Within PBEsol on HSE06 geometries, Al-site Be next to Al-site Ge in AlN (charge -1, spin 1/2, about Cs symmetry, nucleus: Ge with 4 N at 1.95 to 2.00 Å, part of the defect and with the most spin) (remark: this charge is never the stable one) is found to have a net spin on the atom (in its Voronoi cell) of 0.224 electrons.
Within DFT-HSE06, O-site Br in monoclinic Ga₂O₃ (O site with 3 Ga ligands, mean bond length 1.91 Å, net spin moment 1 μB when the charge is +2 and 0 μB when it is +1) (remark: one charge is never the lowest (negative U); the host also self-traps holes; such barriers missed their lab check, and real ones can be far lower) is found to have a classical capture barrier from the configuration-coordinate curves (hole capture at charge +1) of 0.18 eV.
Within ωB97M-V/C-PCM//B3LYP-D4, Si-Si scission of SiH₂(NH₂)-SiH₃ by HF, aqueous phase, Si-rich SiN_x cluster model (3 added explicit waters, c(etchant) = 1 mol/L, along the associative path) (remark: this method missed its lab check; probably overstates the barrier, as another protonated group would leave first) is found to have a Gibbs energy barrier at 25 °C (largest rise from the reactants or any minimum reached first) of 87.9 kJ/mol and a log10 of the Eyring rate per bond in s⁻¹ (25 °C, 1 mol/L of etchant) of -2.6.
SiH₂Cl₂* dissociation to SiHCl₂* and H* on the Co/Si-terminated CoSi(100) surface at a preadsorbed CH₂CHCH₂ coverage of 3.4 nm⁻² (slab area 1.17 × 10⁻¹⁴ cm² per cell) was studied in optB88-vdW//rev-vdW-DF2 (remark: not checked against measurements; the layer rearranges into a higher form than its reference, and a lower one may exist; an adsorbed state may be short-lived; it may split as it lands), where its reaction energy (each species adsorbed separately) equals 0.09 eV.
The band of the antisymmetric Si-C stretch of CH3 bonded to Si (mixed with the rock of CH3 bonded to Si; one mode per cell) at the reacting site after the step SiMe3(NMe2) → SiMe3* + NMe2* on clean Au(111) (computational cell 1.2 nm² in area) was studied in rev-vdW-DF2 (remark: not checked against measurements; the real surface's full reconstruction is left out; the product may have lower forms), where its infrared intensity (per cell, field normal to the surface) equals 0.0 km/mol.
Within DFT-HSE06, interstitial H near the interface of SiO2 on relaxed Si0.25Ge0.75(001) (1.0 Å into the amorphous SiO2 from interface 2, bonded to 1 Ge + 1 Si at charge +1, bonded to 1 Si at charge -1) (remark: one site in one model; a metastable level; this method missed its lab check) is found to have a transition level above valence band of Si0.25Ge0.75 (+1/0) of 0.57 eV, a transition level below conduction band of Si0.25Ge0.75 (+1/0) of 0.26 eV, a transition level above valence band of amorphous SiO2 (+1/0) of 4.95 eV and a transition level below conduction band of amorphous SiO2 (+1/0) of 2.52 eV.
Within r²SCAN+rVV10, the reaction N-GaMe2* + N → N-GaMe(CH2)* + NH (hydrogen abstraction by a radical; following N-H* + GaMe3 → N-GaMe2* + CH4; the grafted Ga is bonded to one N and one NH2 of the surface) on GaN(10-10) slab whose top Ga atoms each carry one NH₂ and whose top N atoms each carry one H (simulation box cross-sectional area: 0.99 nm2) (remark: not checked against measurements) is found to have a reaction energy (from the separated reactants to the separated products) of 0.74 eV, a reaction energy (from the separated reactants to the adsorbed products, before desorption) of 0.51 eV and a desorption energy of the gaseous product of 0.23 eV.
an N vacancy near the interface of Al₀.₂₅Ga₀.₇₅N strained in-plane to the GaN(0001) lattice (3.5 Å into the Al0.25Ga0.75N from interface 1, the Ga face, (0001), of GaN against Al0.25Ga0.75N, total charge +1, reaction: the N vacancy + H2 → 2 H on its cations) was studied in HISS (remark: one path at one site in one model; the H2 is bound to the site; not checked against measurements), where its forward barrier equals 0.19 eV, its reverse barrier equals 2.06 eV and its reaction energy (final less initial state) equals -1.87 eV.
The etch step (*Si)GeH2Cl + H2O(g) → *SiH + GeH2Cl(OH)(g) (H2O breaking the last Ge-Si back bond) on H/Si(111) at a coverage of one H on every top-layer Si atom (simulation box with 1.15 nm² in-plane area) was studied in HSE06-D3(BJ)//r²SCAN+rVV10 with a ωB97M-V cluster correction (remark: r2SCAN+rVV10 missed its lab check on barriers; a lower path may exist), where its activation barrier (from the adsorbed state) equals 1.94 eV, its transition-state energy (relative to the separated reactants) equals 1.72 eV and its reverse barrier (from the adsorbed products) equals 1.64 eV.
An O atom (bonded to 1 In, 2 Ga and 1 Zn; 3.33 Å from the defect) at an O vacancy with one H 4.2 Å away (charge -1; as H on metal; the missing O was bonded to 2 In, 1 Ga and 1 Zn; the metals nearest to the vacant site are In at 1.6 Å, In at 2.0 Å, Zn at 2.2 Å, Ga at 3.3 Å and Ga at 3.4 Å) in a-InGaZnO₄ was studied in DFT-r2SCAN (remark: such values missed their lab check; a learned potential made the glass; metals trap two of the electrons, and in HSE06 such forms are almost never as stable as charge +1), where its quadrupole coupling C_Q of ¹⁷O equals 3.14 MHz and its field-gradient asymmetry η equals 0.70.
the gas-phase protolysis WH(O)2Cl + H2 → WH2(O)2 + HCl was studied in r²SCAN-D4//ωB97X-D3(BJ) (remark: the same calculation in ωB97M-V missed its lab check on activation energies; the saddle lies below the separated products), where its activation enthalpy at 298 K (from separated reactants, singlet path) equals 125.8 kJ/mol.
Within DFT-r2SCAN, copper at the coincidence-lattice interface of iridium (111) with the aluminum-terminated (0001) face of α-phase Al₂O₃ (one solute per 0.77 nm² of interface, lattice-matched at 3:1 surface cells with a 30° twist, mismatch strain of -1.1% and -1.1% taken up by Al₂O₃) (remark: not checked against measurements; an idealized interface, with no sites tried inside the Al2O3; the cell's two interfaces act on each other across the thin layer) is found to have a free-surface segregation energy from a substitutional site in bulk Ir (negative if bound) (solute on the Ir fracture surface) of -0.36 eV.
Within HSE06 on r²SCAN geometries, an O atom (neighbours In at 2.18 Å (which has 5 O), In at 2.26 Å (6 O), In at 2.28 Å (6 O), In at 2.32 Å (5 O); 2.53 Å from the defect) at an O vacancy (charge +2; the missing O was bonded to 4 In; nearest metals In at 2.3 Å, In at 2.4 Å, In at 2.6 Å, In at 2.7 Å and Ga at 3.3 Å) in a-InGaZnO (In:Ga:Zn = 3:2:1) (remark: such values missed their lab check; a learned potential made the glass; the structure isn't a minimum in HSE06) is found to have a quadrupole coupling C_Q of ¹⁷O of 4.83 MHz and a field-gradient asymmetry η of 0.20.
A Zn atom (bonded to 4 O; 3.40 Å from the defect) at an O vacancy holding one H (charge +1; as H on metal; the missing O was bonded to 1 In and 3 Zn; nearest metals In at 1.8 Å, Zn at 2.1 Å, Zn at 2.2 Å, Zn at 2.2 Å and In at 3.3 Å) in a-In-Zn-O (cation ratio In:Zn = 1:3) was studied in LAK on r²SCAN geometries (remark: such values missed their lab check; a learned potential made the glass), where its quadrupole coupling C_Q of ⁶⁷Zn equals 15.7 MHz.
Within PBEsol on r²SCAN geometries, interstitial Ag in amorphous HfO₂ (ensemble mean over amorphous models, lowest-energy site in each) (remark: not checked against measurements; a learned potential made the glass; charge or spin leaves the guest in some cells) is found to have a transition level above valence band (+2/+1) of 0.10 eV.
Mg-site Re in MgO (charge +2, spin 3/2, about Oh symmetry, nucleus: O with 1 Re at 2.04 Å and 5 Mg at 2.15 to 2.22 Å, 2.04 Å from the atom with the most spin, mean of 6 alike) was studied in r²SCAN on HSE06 geometries, where its quadrupole coupling eQVzz/h of ¹⁷O equals -3.10 MHz and its net spin on the atom (in its Voronoi cell) equals 0.123 electrons.
AlH(CH₃)₂* → Al(CH₃)₂* + H* on O-precovered, Al-terminated RuAl(100) (16.7 O/nm²) (slab area 1.07 × 10⁻¹⁴ cm² per cell) was studied in rev-vdW-DF2 (remark: this method missed its lab check on clean surfaces' barriers; the surface itself rearranges; the layer rearranges into a lower form than its reference; an adsorbed state may be short-lived; the layer has a lower arrangement that the search missed; only an estimate, as no saddle converged), where its reverse activation barrier from the separately adsorbed products equals 1.77 eV.
inward diffusion of P at the stepped Rh(211) surface (1.4 P atoms/nm², from its most stable site on the surface to that 2.15 to 4.3 Å deep) was studied in r²SCAN+rVV10 + harmonic transition-state theory on rescaled rev-vdW-DF2 geometries and vibrations (remark: not checked against measurements; the slab may have a lower magnetic state; a lower route may have been missed), where its log10 of the rate constant in s⁻¹ (200 °C) equals -32.3, its log10 of the rate constant in s⁻¹ (300 °C) equals -24.5 and its log10 of the rate constant in s⁻¹ (400 °C) equals -19.0.
Within DFT-r2SCAN, Ni-site Sc in NiAl (space group Pm-3m, No. 221) (chemical potentials bounded by the elemental phases or spontaneous vacancy formation, competing compounds not considered) (remark: not checked against measurements) is found to have a solution energy (Ni-rich, Sc from bulk Sc) of 2.23 eV and a solution energy (Al-rich, Sc from bulk Sc) of 1.18 eV.
Within r²SCAN+rVV10 with HSE06 band edges, a Pt interstitial defect in Ge₄SeS₃ (space group P-1, No. 2) (chemically ordered alloy, growth conditions giving the lowest formation energy, Δμ(Pt) = -1.48 eV with respect to elemental Pt) (remark: a lower state may be missing; not checked against measurements) is found to have a formation energy with Fermi level at valence band top (charge +2) of 1.20 eV, a formation energy with Fermi level at valence band top (charge +1) of 1.74 eV, a formation energy with Fermi level at valence band top (charge 0) of 1.78 eV and a formation energy with Fermi level in mid gap of 1.78 eV.
SiH₃ adsorbed on O-precovered Ru(10-15) with 8.9 O atoms per nm² (slab area 1.35 × 10⁻¹⁴ cm² per cell) was studied in r²SCAN+rVV10//rev-vdW-DF2 (remark: the same calculation in rev-vdW-DF2 missed its lab check on clean surfaces; the layer rearranges into a higher form than its reference, and a lower one may exist; the search may have missed a lower arrangement of the layer), where its formation energy (against SiH4(g) and H2(g)) equals -2.22 eV.
Bromine trapped by the titanium vacancy in TiAl (space group P4/mmm, No. 123) (bromine with 4 Ti and 8 Al in its coordination shell) was studied in DFT-r2SCAN (remark: run without spin, though r2SCAN would give the crystal moments), where its shortest Br-Ti distance equals 2.65 Å, its shortest Br-Al distance equals 2.97 Å and its distance of Br from the nearest ideal Ti site (a vacated one) equals 0.00 Å.
Within HSE06 on r²SCAN geometries, an In atom (bonded to 6 O at 2.14 to 2.27 Å) in a-In₂O₃ (no defects, quench #7) (remark: such values missed their lab check, which had only other elements; a learned potential made the glass) is found to have a quadrupole coupling C_Q of ¹¹⁵In of 128 MHz.
Within HSE06-D3(BJ)//r²SCAN+rVV10, the reaction O-H* + (O)2SiH(NMe2)* → (O)3SiH* + HNMe2 (later ligand exchange; following O-H* + SiH(NMe2)3 → O-SiH(NMe2)2* + HNMe2 and then O-H* + O-SiH(NMe2)2* → (O)2SiH(NMe2)* + HNMe2; the grafted Si is bonded to two O of the surface) on (0001) surface of α-Al₂O₃, hydroxylated with 15.3 bridging OH per nm² (simulation box cross-sectional area: 1.37 nm2) (remark: r2SCAN+rVV10 missed its lab check on barriers; a higher saddle may lie on the way; the by-product is still bonded) is found to have a reverse barrier (from the adsorbed products) of 0.91 eV.
Hf-site W next to a Hf vacancy in monoclinic HfO₂ (space group P2₁/c, No. 14) (charge -3, spin 1/2, about C1 symmetry, nucleus: O with 3 Hf at 2.08 to 2.27 Å and 1 W at 2.31 Å, 2.31 Å from the atom with the most spin) was studied in r²SCAN on HSE06 geometries, where its quadrupole coupling eQVzz/h of ¹⁷O equals -1.20 MHz and its net spin on the atom (in its Voronoi cell) equals 0.027 electrons.
An O atom (bonded to 2 In and 1 Ga; 2.90 Å from the defect) at an O vacancy holding two H (charge +2; as one H on metal and a hydroxyl; the missing O was bonded to 2 In and 1 Ga; nearest metals Ga at 1.7 Å, In at 2.3 Å, In at 2.9 Å, In at 3.3 Å and Zn at 3.4 Å) in a-InGaZnO (In:Ga:Zn = 3:1:1) was studied in LAK on r²SCAN geometries (remark: such values missed their lab check; a learned potential made the glass; includes a lasting rearrangement of the glass), where its quadrupole coupling C_Q of ¹⁷O equals 5.65 MHz.
Within RPBE//rev-vdW-DF2, the reaction Ni(acac)2(g) + 12 N2O(g) → Ni(s) + 6 CO2(g) + 4 CO(g) + 7 H2(g) + 12 N2(g) (acac: acetylacetonate) (remark: this method missed its lab check, putting depositions too far uphill) is found to have an electronic reaction energy of -22.93 eV, a reaction free energy with each gas at 1 bar (200 °C) of -35.83 eV, a reaction free energy with each gas at 1 bar (300 °C) of -38.07 eV and a reaction free energy with each gas at 1 bar (400 °C) of -40.34 eV.
Within DFT-HSE06, N on O's site next to W on Hf's site in HfZrO4 (space group Pc) (polar orthorhombic phase, Hf and Zr in alternate (001) planes, charge -1, spin 1, on the O site with 2 Hf and 2 Zr at a mean 2.19 Å, about C1 symmetry, nucleus: Hf with 7 O at 2.05 to 2.27 Å, 3.53 Å from the atom with the most spin) is found to have a net spin on the atom (in its Voronoi cell) of 0.003 electrons and a net d spin on the atom (in its PAW sphere) of 0.002 electrons.
Al-site Sc in NbAl₃ (space group I4/mmm, No. 139) (most stable of the symmetry-inequivalent sites, chemical-potential limits from the pure elements or the onset of spontaneous vacancies, other compounds neglected) was studied in PBEsol on r²SCAN geometries (remark: not checked against measurements), where its solution energy (Nb-rich, Sc from bulk Sc) equals -0.02 eV and its solution energy (Al-rich, Sc from bulk Sc) equals 0.55 eV.
Ta on Ge's site in diamond-cubic Ge (space group Fd-3m) (at the measured lattice, charge -1, spin 1, about Td symmetry) was studied in PBEsol on HSE06 geometries, where its net spin on all the Ge atoms equals 0.78 electrons and its net spin on all the Ta atoms equals 1.22 electrons.
Within optB88-vdW//rev-vdW-DF2, the reaction Ru(acac)2(CO)2(g) + 3 [AlH(CH3)2]2(g) → RuAl6(s) + 2 CH3CCC(CH3)O(g) + 2 CO(g) + H2(g) + 10 CH3(g) + 2 CH4(g) + 2 H2O(g) (acac: acetylacetonate) (remark: this method missed its lab check, putting depositions too far uphill) is found to have an electronic reaction energy of 22.98 eV, a reaction free energy with each gas at 1 bar (200 °C) of 11.56 eV, a reaction free energy with each gas at 1 bar (300 °C) of 9.41 eV and a reaction free energy with each gas at 1 bar (400 °C) of 7.28 eV.
polar orthorhombic (Pca21) HfO2 with Y on 6.25% of the cation sites and compensating vacancies on 1.56% of the O sites, with the dopants filling adjacent cation planes in turn, normal to the polar phase's b axis (stress-free, Hf30Y2O63 cell, single domain, axis 1 the long one and 3 along the polarization as counted from fluorite) was studied in DFT-HSE06 (remark: not checked against measurements), where its piezoelectric constant d33 equals -2.0 pm/V, its piezoelectric constant d31 equals -3.9 pm/V, its piezoelectric constant d32 equals -1.8 pm/V, its piezoelectric constant d15 equals -4.0 pm/V, its piezoelectric constant d24 equals 5.3 pm/V and its piezoelectric constant d33,f of a clamped film (along c) equals -3.56 pm/V.